Calculations on the B<sub>i</sub> defect in titanium monosilicide (Pnma) (B<sub>2</sub>H<sub>6</sub>/H<sub>2</sub> atmosphere at 1 bar per gas, in the absence of compound formation) with RPBE on rescaled r2SCAN geometries (remark: not checked against measurements) yield a log10 of the solubility in B atoms per host atom (100 °C) of -12.6 and a log10 of the solubility in B atoms per host atom (400 °C) of -4.9.